MoSeTe in P6_3mc
functional: PET-OMat-S (machine-learned potential)
remark: doubtful: it includes the strain energy of another functional's geometry
ΔE_f: -0.45 eV per atom

Ti6Al2C in Fm-3m
functional: DFT-PBEsol
ρ: 4.312 g/cm³
average nearest-neighbor distance: 2.264 Å
unit-cell parameter a: 8.163 Å
mean first-shell distance at the Ti site: 2.086 Å